Calculated properties

With scalar-relativistic PBE0, we obtain for a free pair of neutral zirconium and xenon atoms (ΔE = E_pair − ΣE_atom, lowest electronic state identified) (remark: not checked against measurements) an interaction potential at an internuclear distance of 0.8 Å of 633.2 eV, an interaction potential at an internuclear distance of 0.9 Å of 408.1 eV, an interaction potential at an internuclear distance of 1 Å of 274.5 eV, an interaction potential at an internuclear distance of 1.1 Å of 188.7 eV, an interaction potential at an internuclear distance of 1.2 Å of 131.0 eV and an interaction potential at an internuclear distance of 1.3 Å of 92.39 eV.

Calculations on a free pair of neutral fluorine and sulfur atoms (ΔE = E_pair − ΣE_atom, lowest electronic state identified) with scalar-relativistic MP2 (remark: not checked against measurements) yield an interaction potential at an internuclear distance of 1.4 Å of -2.868 eV.

With scalar-relativistic r2SCAN, we obtain for a free pair of neutral fluorine and selenium atoms (ΔE = E_pair − ΣE_atom, lowest electronic state identified) (remark: not checked against measurements) an interaction potential at an internuclear distance of 1 Å of 38.79 eV, an interaction potential at an internuclear distance of 1.1 Å of 20.12 eV, an interaction potential at an internuclear distance of 1.2 Å of 9.328 eV, an interaction potential at an internuclear distance of 1.3 Å of 3.132 eV, an interaction potential at an internuclear distance of 1.4 Å of -0.359 eV and an interaction potential at an internuclear distance of 1.5 Å of -2.243 eV.

With scalar-relativistic Hartree-Fock, we obtain for a free pair of neutral scandium and lanthanum atoms (ΔE = E_pair − ΣE_atom, lowest electronic state identified) (remark: not checked against measurements) an interaction potential at an internuclear distance of 0.3 Å of 7575.3 eV, an interaction potential at an internuclear distance of 0.35 Å of 5123.1 eV, an interaction potential at an internuclear distance of 0.4 Å of 3616.8 eV, an interaction potential at an internuclear distance of 0.45 Å of 2639.7 eV, an interaction potential at an internuclear distance of 0.5 Å of 1936.5 eV and an interaction potential at an internuclear distance of 0.6 Å of 1066.8 eV.

With scalar-relativistic MP2, we obtain for a free pair of neutral helium and calcium atoms (ΔE = E_pair − ΣE_atom, lowest electronic state identified) (remark: not checked against measurements) an interaction potential at an internuclear distance of 0.6 Å of 81.82 eV, an interaction potential at an internuclear distance of 0.7 Å of 53.64 eV, an interaction potential at an internuclear distance of 0.8 Å of 37.16 eV, an interaction potential at an internuclear distance of 0.9 Å of 26.34 eV, an interaction potential at an internuclear distance of 1 Å of 18.66 eV and an interaction potential at an internuclear distance of 1.1 Å of 13.11 eV.

Calculations on a free pair of neutral fluorine and barium atoms (ΔE = E_pair − ΣE_atom, lowest electronic state identified) with scalar-relativistic MP2 (remark: not checked against measurements) yield an interaction potential at an internuclear distance of 0.5 Å of 962.3 eV, an interaction potential at an internuclear distance of 0.6 Å of 557.5 eV, an interaction potential at an internuclear distance of 0.7 Å of 344.0 eV, an interaction potential at an internuclear distance of 0.8 Å of 210.7 eV, an interaction potential at an internuclear distance of 0.9 Å of 125.4 eV and an interaction potential at an internuclear distance of 1 Å of 73.84 eV.

Calculations on a free pair of neutral sulfur and rubidium atoms (ΔE = E_pair − ΣE_atom, lowest electronic state identified) with scalar-relativistic CCSD(T) (remark: not checked against measurements) yield an interaction potential at an internuclear distance of 1.8 Å of 4.763 eV, an interaction potential at an internuclear distance of 2 Å of 1.160 eV, an interaction potential at an internuclear distance of 2.2 Å of -0.791 eV and an interaction potential at an internuclear distance of 2.4 Å of -1.776 eV.

With scalar-relativistic LDA, we obtain for a free pair of neutral calcium and barium atoms (ΔE = E_pair − ΣE_atom, lowest electronic state identified) (remark: not checked against measurements; the basis may hold a barely bound electron too tightly) an interaction potential at an internuclear distance of 0.6 Å of 1044.4 eV.

With scalar-relativistic MP2, we obtain for a free pair of neutral nickel and platinum atoms (ΔE = E_pair − ΣE_atom, lowest electronic state identified) (remark: not checked against measurements; lacks spin-orbit coupling, which matters here; less sure, as one determinant describes the pair poorly) an interaction potential at an internuclear distance of 1.8 Å of 0.682 eV and an interaction potential at an internuclear distance of 2 Å of -1.705 eV.

Calculations on a free pair of neutral iron and zirconium atoms (ΔE = E_pair − ΣE_atom, lowest electronic state identified) with scalar-relativistic r2SCAN (remark: not checked against measurements) yield an interaction potential at an internuclear distance of 0.6 Å of 944.8 eV, an interaction potential at an internuclear distance of 0.7 Å of 526.3 eV and an interaction potential at an internuclear distance of 0.8 Å of 289.1 eV.

With scalar-relativistic Hartree-Fock, we obtain for a free pair of neutral scandium and barium atoms (ΔE = E_pair − ΣE_atom, lowest electronic state identified) (remark: not checked against measurements) an interaction potential at an internuclear distance of 0.25 Å of 11712.3 eV, an interaction potential at an internuclear distance of 0.3 Å of 7529.8 eV, an interaction potential at an internuclear distance of 0.35 Å of 5094.8 eV, an interaction potential at an internuclear distance of 0.4 Å of 3597.5 eV, an interaction potential at an internuclear distance of 0.45 Å of 2630.5 eV and an interaction potential at an internuclear distance of 0.5 Å of 1942.7 eV.

With scalar-relativistic LDA, we obtain for a free pair of neutral zinc and xenon atoms (ΔE = E_pair − ΣE_atom, lowest electronic state identified) (remark: not checked against measurements) an interaction potential at an internuclear distance of 3.5 Å of -0.056 eV and an interaction potential at an internuclear distance of 3.75 Å of -0.061 eV.